Simulation summary

Formula, Space group, Method, Volume [Å³ per atom]
BaCs2Sn6, P-3m1, DFT-r2SCAN, 40.1
LiBe2CrO4, R-3m, r2SCAN+U, 7.8
O11Ra5Sr, P4/mmm, r2SCAN+rVV10, 17.8
AsBaSbZn, P4/nmm, DFT-r2SCAN, 27.5